[DFT-PBEsol] Ca2MgSnN in P4/mmm: Drude plasma energy (mean over directions) = 3.292 eV, Drude plasma energy (in the basal plane) = 2.153 eV, Drude plasma energy (along c) = 4.821 eV, resistivity times mean free path, ρλ (mean over directions) = 24.26 10⁻¹⁶ Ω m², resistivity times mean free path, ρλ (in the basal plane) = 42.05 10⁻¹⁶ Ω m², resistivity times mean free path, ρλ (along c) = 13.14 10⁻¹⁶ Ω m²
[DFT-PBEsol] LuAu2In2 in I4/mmm: Drude plasma energy (mean over directions) = 6.030 eV, Drude plasma energy (in the basal plane) = 6.567 eV, Drude plasma energy (along c) = 4.780 eV, resistivity times mean free path, ρλ (mean over directions) = 12.36 10⁻¹⁶ Ω m², resistivity times mean free path, ρλ (in the basal plane) = 10.58 10⁻¹⁶ Ω m², resistivity times mean free path, ρλ (along c) = 18.59 10⁻¹⁶ Ω m²
[DFT-PBEsol] RhCu3 in Pmmm, on the lattice of AuCu3 (remark: doubtful: the cells may be in different spin or electronic states, so their differences needn't come from the stated change): Drude plasma energy (mean over directions) = 5.126 eV, resistivity times mean free path, ρλ (mean over directions) = 7.864 10⁻¹⁶ Ω m²
[DFT (r2SCAN)] TiMo5 in P-3m1: Drude plasma energy (mean over directions) = 6.743 eV, Drude plasma energy (in the basal plane) = 6.930 eV, Drude plasma energy (along c) = 6.353 eV, resistivity times mean free path, ρλ (mean over directions) = 8.194 10⁻¹⁶ Ω m², resistivity times mean free path, ρλ (in the basal plane) = 7.902 10⁻¹⁶ Ω m², resistivity times mean free path, ρλ (along c) = 8.847 10⁻¹⁶ Ω m²
[DFT (r2SCAN)] Sr2CaCu in P4mm: Drude plasma energy (mean over directions) = 3.460 eV, Drude plasma energy (in the basal plane) = 3.244 eV, Drude plasma energy (along c) = 3.854 eV, resistivity times mean free path, ρλ (mean over directions) = 21.80 10⁻¹⁶ Ω m², resistivity times mean free path, ρλ (in the basal plane) = 22.75 10⁻¹⁶ Ω m², resistivity times mean free path, ρλ (along c) = 20.13 10⁻¹⁶ Ω m²
[DFT (r2SCAN)] Au2AgSn2 in P-3m1, on the lattice of Pd2AgSn2: Drude plasma energy (mean over directions) = 7.344 eV, Drude plasma energy (in the basal plane) = 6.523 eV, Drude plasma energy (along c) = 8.759 eV, resistivity times mean free path, ρλ (mean over directions) = 11.01 10⁻¹⁶ Ω m², resistivity times mean free path, ρλ (in the basal plane) = 13.11 10⁻¹⁶ Ω m², resistivity times mean free path, ρλ (along c) = 8.345 10⁻¹⁶ Ω m²
[DFT-PBEsol] Ta2WRu in Fm-3m: Drude plasma energy (mean over directions) = 3.994 eV, resistivity times mean free path, ρλ (mean over directions) = 20.11 10⁻¹⁶ Ω m²
[DFT (r2SCAN)] BaMgZn in P4/nmm: Drude plasma energy (mean over directions) = 4.081 eV, Drude plasma energy (in the basal plane) = 4.812 eV, Drude plasma energy (along c) = 1.911 eV, resistivity times mean free path, ρλ (mean over directions) = 16.87 10⁻¹⁶ Ω m², resistivity times mean free path, ρλ (in the basal plane) = 12.16 10⁻¹⁶ Ω m², resistivity times mean free path, ρλ (along c) = 74.80 10⁻¹⁶ Ω m²